DFT results

We ran r2SCAN meta-GGA on Ta3B (P42/n) and found that its atomic volume is 14.8 A^3/atom. We ran r2SCAN meta-GGA on GaCu3Mn6 (#5) and found that its atomic volume is 13.8 A^3/atom. When MoSrC (#35) is calculated with r2SCAN meta-GGA, the atomic volume is 25.3 A^3/atom. When Nb2TiCaN5 (#11) is calculated with r2SCAN meta-GGA, the atomic volume is 12.6 A^3/atom.